First-principles data

With HSE06, we obtain for hexagonal Ga2S3 in P61 a calculated largest spacing between adjacent energy levels near the Fermi level of 2.904 eV and a calculated occupied-unoccupied gap of 2.904 eV. When Ga2S3 (Cc) is measured, the band gap is 3.4 eV.
Calculations on Y2VO5 in C2/c with PBEsol yield a calculated largest spacing between adjacent energy levels near the Fermi level of 2.969 eV and a calculated occupied-unoccupied gap of 0.116 eV.
Calculations on the point defect Cu_i⁰ in disodium peroxide in P63/mmc (32-atom supercell) with DD-r2SCANH (remark: doubtful) yield a calculated largest spacing between adjacent energy levels near the Fermi level of 3.704 eV.
Calculations on GaSI in Pmn21 with r2SCAN+D3(BJ) yield a calculated largest spacing between adjacent energy levels near the Fermi level of 1.458 eV and a calculated occupied-unoccupied gap of 1.458 eV.
Calculations on In2SeS in P63mc with r2SCAN+D3(BJ) yield a calculated largest spacing between adjacent energy levels near the Fermi level of 1.038 eV and a calculated occupied-unoccupied gap of 1.038 eV.
Calculations on ScInMn2O6 in R3 with HSE06 (remark: doubtful) yield a calculated largest spacing between adjacent energy levels near the Fermi level of 1.125 eV.
Calculations on silver vanadium trioxide in C2/c with r2SCAN0 (remark: doubtful: this method may have relaxed the cell to another structure than the given one) yield a calculated largest spacing between adjacent energy levels near the Fermi level of 4.481 eV and a calculated occupied-unoccupied gap of 4.481 eV.
Calculations on Sn substituting for In in a sheet of InS (1 in 18) with HSE06 yield a calculated largest spacing between adjacent energy levels near the Fermi level of 1.748 eV and a largest single-site spin moment (m_max) of 0.121 μB.